Simulation summary

At the PET-OMAD-S (machine-learned potential) level, InAlAsSb (R3m, #160) (under uniaxial strain of -1% in the [0001] direction) shows a V/N of 28.4 Å³ per atom.
According to PBEsol, a 2D sheet of MgGeBr5Cl has a valence band maximum below the vacuum level of 7.13 eV.
According to optB88-vdW, GeSiO4 (Cmmm, #65) (under uniaxial strain of +2% in the [010] direction) has an E(ε) − E(0) of 4.653 meV/atom and an applied uniaxial stress (σ > 0 for tension) of 8.133 GPa.
At the PBEsol level, HfZrWMo3 (R3m, #160) shows a DOS near E_F (about ±0.2 eV) of 0.511 states/eV per atom.
At the PBEsol level, wurtzite zinc(II) selenide (ε_biax = -1% in the (0001) plane) shows a strain along the (0001) plane normal of 0.622 %.
According to revPBE, NbMoN2 (Cm, #8) (ε_biax = -2% in the (001) plane) has a DOS near E_F (about ±0.4 eV) of 0.372 states/eV per atom.
According to MACE-MPA-0 (machine-learned potential), Ba2FeNbO6 (P4/mmm) has a lowest zone-centre optic mode frequency (negative when imaginary) of -112.9 cm-1.
According to AM05, Cd2TiGeO6 (R3, #146) (ε_biax = +2% in the (0001) plane) has a calculated electronic band gap of 2.21 eV.
When HfC (B1 NaCl, Fm-3m) is measured, the shear modulus is 195 GPa (298 K). When HfC (Fm-3m) is measured, the Young's modulus is 424.4 GPa (298 K, density 11.94 g/cm3) and the Poisson's ratio is 0.18 (298 K). At the PBEsol level, HfC (hafnium monocarbide) (P63/mmc, #194) (wurtzite-type initial configuration) shows a DOS near E_F (about ±0.2 eV) of 0.090 states/eV per atom, an arithmetic mean of the Voigt and Reuss shear moduli of 75.43 GPa, a Hill Young's modulus E_H of 200.9 GPa, a total energy with respect to the NaCl-type structure of 324.7 meV/atom and a VRH Poisson's ratio of 0.332.
At the PBEsol level, NaBiF2Br2 (P4mm, #99) (ε_biax = +2% in the (001) plane) shows a calculated electronic band gap of 1.57 eV.
According to SevenNet-0 (machine-learned potential), W3GeSi5 (Fmm2, #42) has a V/N of 14.0 Å³ per atom.
At the PBE level, GaAlTe3 (C2/m, #12) shows a mass per unit volume of 5.377 g cm⁻³, a mean nearest-neighbour (NN) spacing of 2.695 Å, an a of 17.80 Å, a lattice parameter b of 4.199 Å, a c of 8.138 Å and a conventional unit-cell parameter β of 103.0 °.
According to LDA, Sn3Si5 (C2/c) (-3.6% uniaxial strain along [100], other dimensions held) (remark: doubtful: the gap is so narrow that the bands may be inverted) has a hole effective mass (harmonic mean over directions) of 0.174 mₑ.
According to HSE06@PBE, Pb2HfZrO6 (R3m, #160) (remark: doubtful: the step to a band edge, which was taken from another method's bands, may not hold here) has a calculated minimum vertical band gap of 4.500 eV.
According to PET-OMat-S (machine-learned potential), AgZn2GaO4 (P2/m, #10) (under uniaxial strain of -1.2% in the [001] direction) has a V/N of 11.8 Å³ per atom.
At the PBEsol level, Mg3CuO4 (Pm-3m, #221) shows a DOS near E_F (about ±0.2 eV) of 0.172 states/eV per atom.